DFT results

compound, symmetry, case, theory, remark, result
Rh(CH2CHCH2)3* dissociation to Rh(CH2CHCH2)2(CH2CHCH)* + H* on CO/Rh(111) with 7.6 CO species/nm², -, lateral cell area: 1.57 nm², rev-vdW-DF2, -, C-H distance in the transition state (breaking bond) 1.62 Å; magnitude of the transition state's imaginary frequency (rigid slab) 790 cm-1; net Bader charge on the adsorbate in the transition state 0.66 e; zero-point correction to the forward barrier -0.18 eV
4H-SiC, P6_3mc, "complex of an As substitutional on Si and a vanadium substitutional on Si, 4H polytype, charge +1, spin 1/2, on the hexagonal site of Si and the quasi-cubic site of Si, about Cs symmetry, nucleus: C with 3 Si at 1.87 Å and 1 V at 1.97 Å, 1.97 Å from the atom with the most spin", r2SCAN on HSE06 geometries, -, net spin on the atom (in its Voronoi cell) -0.001 electrons
bare Ir(111), -, "ordered monolayer of the thiol C6H5F9S (R-SH → RS* + ½ H2, R = 1H,1H,2H,2H-perfluorohexyl), 3.14 molecules per nm², 2 per cell", BEEF-vdW on rev-vdW-DF2 geometries, this kind of calculation missed its lab check; such changes were mostly too negative, change in work function on coating -0.39 eV
NbSi2, P6_222, "vacancy-mediated Ag diffusion, replacing silicon, with a silicon-site vacancy as its partner", PBEsol on r2SCAN geometries, not checked against measurements; activation energies built on it missed their lab check, migration barrier (along [001]) 0.91 eV; upper bound on the migration barrier (in all three dimensions) 1.18 eV; top of the highest hop in which the guest moves (above the lowest guest-vacancy pair) 0.54 eV
initially clean TiN(100) with 11.2 O atoms added per nm², -, "recoil ejection of O from the surface, single recoil event of 10.04 eV, outermost O knocked outward at 0° to the surface normal, 2 O-Ti bonds to the substrate, 0.71 nm² supercell at 0 K", r2SCAN molecular dynamics, -, kinetic energy of the O along the normal (at 67.96 fs) 0.64 eV
the reaction CH3CH* → CH3C* + H* on Al-terminated D023-ZrAl3(110), -, -, rev-vdW-DF2, -, C-H distance in the transition state (breaking bond) 1.72 Å; magnitude of the transition state's imaginary frequency (rigid slab) 911 cm-1; net Bader charge on the adsorbate in the transition state -2.04 e; zero-point correction to the forward barrier -0.16 eV
"IM2 (aqueous Si–O cleavage by HF2⁻, SiF3-OSi(OH)3 cluster model of SiO2)", -, "1 further explicit water, etchant at 1 mol/L, associative path; at this point: adduct", ωB97M-V/SMD//B3LYP-D4, -, Si-O Wiberg bond order (bond to the leaving group) 0.54; intrinsic atomic orbital charge on the central Si 1.99 e; intrinsic atomic orbital charge on the leaving O -1.04 e
amorphous In-Ga-Zn oxide (In:Ga:Zn = 3:2:1), -, "Ga atom (bonded to 4 O at 1.84 to 1.89 Å), defect-free, quenched sample 5", HSE06 on r2SCAN geometries, such values missed their lab check; a learned potential made the glass, quadrupole coupling C_Q of ⁷¹Ga 7.7 MHz
added La atom in a-MgSiO3, -, "charge state +1, EF at midgap, averaged over the lowest-energy site of each cell", r2SCAN meta-GGA, not checked against measurements; a learned potential made the glass, solution energy (against bulk La) -2.20 eV; solution energy (against a free La atom) -6.13 eV
amorphous SiO2 with 4.1 OH per nm², -, "band of the C-C stretch of CH3 bonded to C (mixed with the N-C stretch of CH3 bonded to N; the higher in wavenumber of 2 such; one mode per cell) at the reacting site before the step (O)2Hf(NEtMe)2* + H2O → (O)2Hf(NEtMe)(OH)* + HNEtMe (earlier: Hf(NEtMe)4 binds at O-H and loses NEtMe as HNEtMe, then the grafted group loses NEtMe as HNEtMe to another O-H), 1.5 nm² cell", rev-vdW-DF2, "not checked against measurements; one small patch, and a learned potential made the glass", "infrared intensity (per cell, field normal to the surface) 250 km/mol"
In_Al near the a-Al2O3/a-InGa3Zn2O8 interface, -, "site in the amorphous Al2O3 film, 5.2 Å off interface 1, CN = 6 (O)", r2SCAN meta-GGA, one site in one model; shallow levels aren't counted; a stable charge may be missing, stable charge with the Fermi level at the VBM of amorphous InGa3Zn2O8 1 e; stable charge with the Fermi level at the CBM of amorphous InGa3Zn2O8 0.00 e
the aqueous equilibrium [CrO2(OH)2] + C2H4O2 ⇌ [CrO3(C2H4O2)] + H2O, -, "ligand, in any protonation state: acetate", LC-ωPBE-D3(BJ)/SMD//B3LYP-D4 with no outer waters, "not checked against measurements, and ωB97M-V/SMD's mean absolute error on binding constants is 9.3 log units", log10 of the equilibrium constant at 25 °C -3.8